## tetragonal ordered Mg0.5Zn0.5Sc (#123)
DFT (PBEsol) results
stiffness matrix element C33: 65.46 GPa
stiffness matrix element C44: 63.66 GPa
νH: 0.274
isotropic aggregate VP: 5.334 km/s
isotropic aggregate VS: 2.975 km/s
Debye temperature from elastic constants: 360.9 K

## trigonal SnAgCsCl6 (#149)
DFT (r2SCAN) results
stiffness matrix element C33: 16.17 GPa
stiffness matrix element C44: 5.90 GPa
νH: 0.368
isotropic aggregate VP: 2.542 km/s
isotropic aggregate VS: 1.161 km/s
Debye temperature from elastic constants: 119.5 K

## tetragonal VSc2AsO8 (#119)
DFT (r2SCAN) results
stiffness matrix element C33: 344.9 GPa
stiffness matrix element C44: 57.88 GPa
νH: 0.323
isotropic aggregate VP: 7.859 km/s
isotropic aggregate VS: 4.020 km/s
Debye temperature from elastic constants: 590.2 K

## rhombohedral Sn6Cu5Co (#148)
DFT (PBEsol) results
stiffness matrix element C33: 171.2 GPa
stiffness matrix element C44: 65.55 GPa
νH: 0.318
isotropic aggregate VP: 4.302 km/s
isotropic aggregate VS: 2.221 km/s
Debye temperature from elastic constants: 283.0 K

## tetragonal NbTiGe (#129)
DFT (PBEsol) results
stiffness matrix element C33: 332.1 GPa
stiffness matrix element C44: 76.74 GPa
νH: 0.306
isotropic aggregate VP: 6.051 km/s
isotropic aggregate VS: 3.200 km/s
Debye temperature from elastic constants: 422.9 K

## hexagonal Cu6Y2Ca (#191)
DFT (PBEsol) results
stiffness matrix element C33: 85.17 GPa
stiffness matrix element C44: 26.55 GPa
νH: 0.364
isotropic aggregate VP: 4.239 km/s
isotropic aggregate VS: 1.960 km/s
Debye temperature from elastic constants: 251.2 K

## trigonal tin sesquiselenide (Sn2Se3) (#164)
optB88-vdW results
stiffness matrix element C33: 50.04 GPa
stiffness matrix element C44: 7.86 GPa
νH: 0.341

## WZ aluminum arsenide
DFT (r2SCAN) results
stiffness matrix element C33: 161.0 GPa
stiffness matrix element C44: 35.83 GPa
νH: 0.258
isotropic aggregate VP: 6.024 km/s
isotropic aggregate VS: 3.440 km/s
Debye temperature from elastic constants: 400.8 K
experiment: AlAs (F-43m): Poisson's ratio = 0.27, longitudinal speed of sound = 5.7 km/s (approximate, derived from GaAs/AlAs superlattice line frequencies with elastic model, along growth axis, Raman folded acoustic phonons); AlAs (sphalerite, F-43m): Debye temperature = 417 K

## tetragonal Zr4N5 (#87)
DFT (PBEsol) results
stiffness matrix element C33: 456.8 GPa
stiffness matrix element C44: 124.7 GPa
νH: 0.243
isotropic aggregate VP: 7.949 km/s
isotropic aggregate VS: 4.631 km/s
Debye temperature from elastic constants: 654.5 K

## rhombohedral Al2Zr2Si2C5 (#166)
DFT (PBEsol) results
stiffness matrix element C33: 298.9 GPa
stiffness matrix element C44: 155.7 GPa
νH: 0.228

## trigonal GaZnNi4Hf2 (#164)
DFT (PBEsol) results
stiffness matrix element C33: 269.7 GPa
stiffness matrix element C44: 63.71 GPa
νH: 0.335
isotropic aggregate VP: 4.864 km/s
isotropic aggregate VS: 2.422 km/s
Debye temperature from elastic constants: 336.6 K

## tetragonal Cd2AgBSe4 (#82)
DFT (PBEsol) results
stiffness matrix element C33: 81.47 GPa
stiffness matrix element C44: 25.28 GPa
Γ-point frequency of the computational cell's topmost phonon branch: 547.7 1/cm
νH: 0.358
isotropic aggregate VP: 3.948 km/s
isotropic aggregate VS: 1.855 km/s

## rhombohedral BiCsSTe (#160)
DFT (PBEsol) results
stiffness matrix element C33: 57.62 GPa
stiffness matrix element C44: 20.38 GPa
νH: 0.274
isotropic aggregate VP: 3.031 km/s
isotropic aggregate VS: 1.690 km/s
Debye temperature from elastic constants: 172.4 K

## trigonal Al4V8CN3 (#164)
hybrid DFT (HSE06) results
stiffness matrix element C33: 357.8 GPa
stiffness matrix element C44: 163.2 GPa
νH: 0.221

## tetragonal Zn3La2Ca (#123)
DFT (PBEsol) results
stiffness matrix element C33: 71.17 GPa
stiffness matrix element C44: 33.25 GPa
νH: 0.259
isotropic aggregate VP: 3.735 km/s
isotropic aggregate VS: 2.130 km/s
Debye temperature from elastic constants: 241.9 K

## tetragonal Al4Co2Ru3Nb (#99)
DFT (PBEsol) results
stiffness matrix element C33: 351.6 GPa
stiffness matrix element C44: 103.2 GPa
νH: 0.286
isotropic aggregate VP: 6.609 km/s
isotropic aggregate VS: 3.617 km/s
Debye temperature from elastic constants: 509.9 K

## tetragonal SnZnNa2S4 (#121)
DFT (PBEsol) results
stiffness matrix element C33: 69.58 GPa
stiffness matrix element C44: 2.77 GPa
Γ-point frequency of the computational cell's topmost phonon branch: 337.7 1/cm
νH: 0.408

## tetragonal RuNbN (#129)
hybrid DFT (HSE06) results
stiffness matrix element C33: 505.9 GPa
stiffness matrix element C44: 150.8 GPa
νH: 0.260
isotropic aggregate VP: 7.542 km/s
isotropic aggregate VS: 4.294 km/s
Debye temperature from elastic constants: 625.0 K

## tetragonal TaHf2Si2 (#127)
DFT (PBEsol) results
stiffness matrix element C33: 246.6 GPa
stiffness matrix element C44: 141.0 GPa
νH: 0.223
isotropic aggregate VP: 5.337 km/s
isotropic aggregate VS: 3.188 km/s
Debye temperature from elastic constants: 410.1 K

## hexagonal FeTaGe (#189)
DFT (r2SCAN) results
stiffness matrix element C33: 344.9 GPa
stiffness matrix element C44: 129.1 GPa
νH: 0.304
isotropic aggregate VP: 5.524 km/s
isotropic aggregate VS: 2.933 km/s
Debye temperature from elastic constants: 406.3 K

## Ca2ZrPt3Ge4 (P-4m2)
DFT (PBEsol) results
stiffness matrix element C33: 170.5 GPa
stiffness matrix element C44: 37.46 GPa
νH: 0.367

## trigonal Rh2Ir7 (#162)
DFT (PBEsol) results
stiffness matrix element C33: 723.7 GPa
stiffness matrix element C44: 203.8 GPa
νH: 0.245
isotropic aggregate VP: 5.707 km/s
isotropic aggregate VS: 3.316 km/s
Debye temperature from elastic constants: 455.4 K

## hexagonal CrV5 (#194)
DFT (PBEsol) results
stiffness matrix element C33: 300.7 GPa
stiffness matrix element C44: 70.94 GPa
νH: 0.332
isotropic aggregate VP: 6.861 km/s
isotropic aggregate VS: 3.438 km/s
Debye temperature from elastic constants: 487.7 K

## MgTiZn (P4/nmm)
DFT (PBEsol) results
stiffness matrix element C33: 107.9 GPa
stiffness matrix element C44: 60.74 GPa
νH: 0.237
isotropic aggregate VP: 5.397 km/s
isotropic aggregate VS: 3.167 km/s
Debye temperature from elastic constants: 404.7 K

## hexagonal CuAuPt2 (#194)
DFT (PBEsol) results
stiffness matrix element C33: 310.9 GPa
stiffness matrix element C44: 36.51 GPa
νH: 0.370
isotropic aggregate VP: 4.126 km/s
isotropic aggregate VS: 1.876 km/s
Debye temperature from elastic constants: 256.9 K

## hexagonal Sn2GaY6 (#189)
DFT (PBEsol) results
stiffness matrix element C33: 77.56 GPa
stiffness matrix element C44: 36.29 GPa
νH: 0.286
isotropic aggregate VP: 4.223 km/s
isotropic aggregate VS: 2.312 km/s
Debye temperature from elastic constants: 255.3 K

## V8Ni (I4/mmm)
DFT (r2SCAN) results
stiffness matrix element C33: 300.4 GPa
stiffness matrix element C44: 43.32 GPa
νH: 0.369
isotropic aggregate VP: 6.433 km/s
isotropic aggregate VS: 2.928 km/s
Debye temperature from elastic constants: 419.2 K

## Y3PtZn3Si2 (P-62m)
DFT (PBEsol) results
stiffness matrix element C33: 162.7 GPa
stiffness matrix element C44: 85.12 GPa
νH: 0.266
isotropic aggregate VP: 4.951 km/s
isotropic aggregate VS: 2.794 km/s
Debye temperature from elastic constants: 349.1 K

## rhombohedral W3V3Ge2 (#155)
DFT (PBEsol) results
stiffness matrix element C33: 406.2 GPa
stiffness matrix element C44: 149.0 GPa
νH: 0.269
isotropic aggregate VP: 5.812 km/s
isotropic aggregate VS: 3.269 km/s
Debye temperature from elastic constants: 449.4 K

## trigonal ordered WS0.5Te1.5 (#164)
rVV10 results
stiffness matrix element C33: 52.38 GPa
stiffness matrix element C44: 14.17 GPa
νH: 0.226

## tetragonal molybdenum(VI) oxide (MoO3) (#129)
DFT (r2SCAN) results
remark: doubtful: two programs disagree under PBEsol
stiffness matrix element C33: 95.70 GPa
νH: 0.227
isotropic aggregate VP: 7.137 km/s

## tetragonal NiCuTi4 (#123)
DFT (r2SCAN) results
stiffness matrix element C33: 173.0 GPa
stiffness matrix element C44: 83.82 GPa
νH: 0.311
isotropic aggregate VP: 6.177 km/s
isotropic aggregate VS: 3.232 km/s
Debye temperature from elastic constants: 438.0 K